Calculated properties

a regular Si-N bond near the interface of nitrided SiO2 on 4H-SiC(11-20) (0.8 Å into the 4H-SiC from interface 1, total charge 0, reaction: Si-N + H2 → Si-H + H-N) was studied in r2SCAN+rVV10 (remark: one path at one site in one model; not checked against measurements), where its barrier for the forward reaction equals 2.08 eV, its activation energy for the reverse reaction, Ea,r equals 0.92 eV and its EFS − EIS equals 1.16 eV.
Within RPBE + a wind-force scattering model, the hop of a single Sb impurity into an adjacent Cu vacancy in Cu (Fm-3m) (2.53 Å jump with fractional vector 0, 0.5, 0.5) (remark: the same calculation in r2SCAN missed its lab check) is found to have a wind effective charge–resistivity product K for current along the hop direction (negative if the atom is pushed with the electrons) of -361 μΩ·cm.
Within r2SCAN+rVV10, the reaction O-H* + SiH2(NEt2)2 → O-SiH2(NEt2)* + HNEt2 (first ligand exchange) on silicon (100)-(2×1) surface passivated with one OH and one H per dimer, OH groups in a line on one side of the dimer row (1.18 nm² cell) (remark: this method missed its lab check on barriers) is found to have a max(Ej − Ei) over all states i and later states j of the reaction path, including the desorbed state of 0.48 eV.
gaseous AlF3(py)⁻ (doublet, anion of: trifluoro(pyridine)aluminium) was studied in ωB97X-D3(BJ), where its Al(center)–F(ligand) distance equals 1.692 Å, its distance between Al and N equals 1.873 Å, its smallest F–Al–F valence angle equals 109 degrees, its widest angle at aluminum between two Al–F bonds equals 113 degrees, its smallest F–Al–N valence angle equals 107 degrees and its widest F–Al–N angle equals 111 degrees.
gaseous HCS⁻ (singlet, anion of: thioformyl radical) was studied in r2SCAN-D4//ωB97X-D3(BJ), where its relative electronic energy of the triplet (singlet = 0) equals 0.11 eV.
Within r2SCAN-D4//ωB97X-D3(BJ), dissociative electron attachment to gas-phase PF3 yielding PF2⁻ + F (remark: not checked against measurements) is found to have a reaction threshold energy from thermochemistry at 0 K of 4.93 eV.
Within rev-vdW-DF2//r2SCAN+rVV10, the etch step *AuBr + *Br → AuBr2(g) (the Au is an adatom, and takes Br from the terrace) on Au(111) at a terrace loading of 3.4 Br/nm² (1.16 nm² cell) (remark: not checked against measurements) is found to have an energy change of the surface reaction up to the adsorbed products, without desorption of -0.50 eV.
*SiClF3 → *SiClF2 + *F on NiSi2(111) (Si-terminated) was studied in harmonic transition-state theory on RPBE//rev-vdW-DF2, where its common logarithm of the rate constant of the back reaction in s⁻¹ per site, at 300 °C and unit coverages equals -2.9 and its reactive sticking coefficient at 300 °C (log10) equals -16.1.
Fe on Si's site in 3C-SiC (F-43m) (charge -1, 5 unpaired electrons, no free-carrier scattering, 1e20 defects/cm³) was studied in r2SCAN + T-matrix and Boltzmann transport (remark: this method missed its lab check on dopants that give free carriers; leaves out scattering by the defect's spin or reorientation), where its average phonon-defect relaxation rate 1/τ at 2 THz, mass mismatch only equals 0.070 ns⁻¹, its average phonon-defect relaxation rate 1/τ at 3 THz, mass mismatch only equals 0.42 ns⁻¹, its average phonon-defect relaxation rate 1/τ at 4 THz, mass mismatch only equals 1.7 ns⁻¹, its average phonon-defect relaxation rate 1/τ at 6 THz, mass mismatch only equals 21 ns⁻¹, its average phonon-defect relaxation rate 1/τ at 8 THz, mass mismatch only equals 100 ns⁻¹ and its average phonon-defect relaxation rate 1/τ at 12 THz, mass mismatch only equals 41 ns⁻¹.
Within PBE0-D3(BJ) on r2SCAN+rVV10 geometries, the reaction Si-N + H2 → Si-H + H-N of one molecule with one Si-N bond in amorphous SiN:H containing 20 at.% hydrogen (modeled as Si44N62H26) (at one 1.88 Å bond picked for a low transition state, with the attacked Si bonded to 4 N, and the leaving N to 3 Si at angles of 119° and 129° to the bond) (remark: not checked against measurements; the glass is a bond-switching model; counted from a lower form of the glass) is found to have an energy of the unreacted molecule adjacent to the bond vs. the isolated molecule and guest-free glass of 0.20 eV.
the Mg + Lu system (two neutral atoms in free space) (lowest electronic state found, relative to the separate atoms) was studied in scalar-relativistic LDA (remark: not checked against measurements), where its interaction energy at a separation of 2 Å equals 3.183 eV, its interaction energy at a separation of 2.2 Å equals 1.595 eV, its interaction energy at a separation of 2.4 Å equals 0.636 eV, its interaction energy at a separation of 2.6 Å equals -0.076 eV, its interaction energy at a separation of 2.8 Å equals -0.442 eV and its interaction energy at a separation of 3 Å equals -0.593 eV.
Within r2SCAN+rVV10//rev-vdW-DF2, decomposition of adsorbed Al(CH3)2F to adsorbed Al(CH3)F and adsorbed CH3 on Al/Rh-terminated RhAl(110) (remark: this method puts whole depositions too far uphill) is found to have an energy of reaction with all species adsorbed separately of -0.15 eV.